Y substituting for Zr adjacent to Si substituting for Zr in monoclinic ZrO2 in P2_1/c, #14 (charge 0, spin 1/2, about C1 symmetry, nucleus: Zr with 7 O at 2.03 to 2.28 Å, 4.24 Å from the atom with the most spin) was studied in PBEsol on HSE06 geometries (remark: a lower, rearranged state exists; the isotropic part lacks core polarization), where its axial hyperfine parameter b of ⁹¹Zr (defined by A∥ = a + 2b) equals -6.95 MHz.

Within HSE06, Y substituting for Hf adjacent to La substituting for Hf in HfZrO4 in Pc, #7 (polar orthorhombic phase, Hf and Zr in alternate (001) planes, charge -1, spin 1/2, about C1 symmetry, nucleus: Zr with 7 O at 2.03 to 2.28 Å, 2.07 Å from the atom with the most spin) (remark: this charge is never the stable one; the isotropic part lacks core polarization) is found to have an axial hyperfine parameter b of ⁹¹Zr (defined by A∥ = a + 2b) of 0.71 MHz.